IrZn2Ge in P63/mmc was studied in r²SCAN+rVV10, where its density of states within about 0.2 eV of the Fermi level equals 0.183 states/eV per atom.
A (10-10) film of CrIr5 (about 12 Å thick ({11-20} on the underlying hexagonal axes)) was studied in HSE12s, where its work function equals 4.77 eV.
The (100) surface plane of MnNi2Zn in I4/mmm (3.7 Å film) was studied in WC, where its work function equals 4.25 eV.
Zr3Ti3Ge2Si in P-62m was studied in HSE06, where its theoretical band gap equals 0.00 eV.
Within PBEsol, the (100) surface of Zr2Zn3 in P4/mbm (12.9 Å film) is found to have a theoretical band gap of 0.00 eV.
Co substituting for Si (next to 2 Si and 6 Zr) in ZrSi2 in C2/c (1 in 20) was studied in HSE06, where its density of states within about 0.4 eV of the Fermi level equals 0.187 states/eV per atom, its spin polarisation near the Fermi level equals -0.95 %, its net spin moment of the cell equals 1.933 μB and its largest spin moment on one atom equals 1.874 μB.
Within r2SCAN, V_In^0 (site 1 of 2) in CaIn2PbBr6 in R3 (30-atom cell) is found to have a mean outward shift of the defect site's first shell of neighbours of -0.006 Å and a largest shift of a host atom of 0.601 Å.
Li2BF5 in I41/amd was studied in HSE06, where its theoretical widest gap near the Fermi level equals 10.09 eV and its theoretical gap between filled and empty levels equals 10.09 eV.
Sc substituting for Ca (8-fold site) in Ca4NiO6 in R-3c (6.25% Sc) was studied in r2SCAN, where its lattice constant a equals 9.076 Å, its lattice constant c equals 11.02 Å, its mean distance from the doped site to its 8 nearest neighbours equals 2.342 Å and its change in volume per atom equals -1.017 %.
Within HSE06, MgCrAlO4 in Imma (remark: doubtful) is found to have a theoretical band gap of 2.21 eV.
Within HSE06+D3(BJ), Br on the As site in rhombohedral As₂Te₃ (1 in 14) (remark: doubtful: it includes the strain energy of another functional's geometry) is found to have a substitution energy of 1.07 eV.
Na_Hf in HfNb2C2 in C2/m (1 in 7) was studied in LDA, where its density of states within about 0.4 eV of the Fermi level equals 0.429 states/eV per atom.
Within HSE06, Cd_Nb in NbS (niobium monosulfide) in P-3m1 (1 in 18) is found to have a density of states within about 0.4 eV of the Fermi level of 0.448 states/eV per atom.
Within optB88-vdW, the (10-10) surface plane of Y3RhIn2Al3 in P-62m (18.5 Å film) (remark: doubtful) is found to have a density of states within about 0.2 eV of the Fermi level of 0.646 states/eV per atom.
V_Ta^0 in TaMoIr2 in P4/mmm (32-atom cell, from the pure elements) was studied in PBEsol, where its formation energy equals 4.50 eV.
Within Hartree-Fock, V_Co^0 in BaCoS2O8 in R-3 (48-atom cell) is found to have a net spin moment of the cell of 11 μB and a largest spin moment on one atom of 3.453 μB.
Within LDA, the (11-20) surface plane of Sc2SiSe in R-3m (7.6 Å film) (remark: doubtful: it includes the strain energy of another functional's geometry) is found to have a surface energy of 1.46 J/m2.
Within MACE-MPA-0 (machine-learned potential), V_Sn^0 in Zn3Sn2O7 in Cmc21 (48-atom cell, from the pure elements) is found to have a formation energy of 8.85 eV.
The (11-20) surface plane of NaTl2CrCl6 in P-3m1 (6.9 Å film) was studied in HISS, where its net magnetic moment equals 0.30 μB/atom.
The (001) surface plane of Li2O (lithium oxide) in P42/mnm (18.4 Å film) was studied in HSE06, where its ionization energy equals 5.84 eV.
Ge substituting for As in SrAuAs in P63/mmc (1 in 8) was studied in LDA (remark: doubtful), where its net spin moment of the cell equals 0.014 μB and its largest spin moment on one atom equals 0.001 μB.
Se_O in Sc3IrO in Cmcm (1 in 6) was studied in PBEsol, where its substitution energy equals 4.52 eV.
Within HSE06, the (101) surface of RhCo2Ni2Al5 in P4/mmm (5.6 Å film) (remark: doubtful) is found to have a work function of 4.10 eV.
Within OFR2, Hf7ZrC4S2O2 in Pm (remark: doubtful: it includes the strain energy of another functional's geometry) is found to have a formation energy of -1.65 eV/atom.
Within LDA, the (110) surface plane of FeCoNi3 in I4mm (6.9 Å film) (remark: doubtful: it includes the strain energy of another functional's geometry) is found to have a surface energy of 2.94 J/m2.
Within r2SCAN, ordered CoSi0.5Ge0.5 in Cm is found to have a volume of 12.2 Å³/atom.
The (110) surface of Fe5Al4Si in P4/mmm (8.0 Å film) was studied in PBEsol, where its density of states within about 0.2 eV of the Fermi level equals 0.949 states/eV per atom, its spin polarisation near the Fermi level equals -51.93 % and its largest spin moment on one atom equals 1.965 μB.
Within r2SCAN, the (100) surface plane of Tl2PdHgCl6 in C2/m (10.3 Å film) is found to have an electron affinity of 4.51 eV.
The (10-10) surface plane of Sc4Rh2CuZn in R-3m (3.9 Å film) was studied in PBEsol, where its surface energy equals 1.58 J/m2.
Vac_Sc^0 in ScVAu4 in P4/mmm (24-atom cell) was studied in PBEsol, where its density of states within about 0.4 eV of the Fermi level equals 0.592 states/eV per atom, its spin polarisation near the Fermi level equals 25.58 %, its net spin moment of the cell equals 6.737 μB and its largest spin moment on one atom equals 1.640 μB.
Cs3RbMg4P4 in I4mm was studied in HSE06, where its energy of mixing from CsMgP and RbMgP in the P4/nmm structure equals 2.601 meV/atom.
Within LDA, V_Y^0 (8-fold site) in Y5Sb3 in P63/mcm (32-atom cell, Sb-rich) (remark: doubtful: it includes the strain energy of another functional's geometry) is found to have a formation energy of -0.11 eV.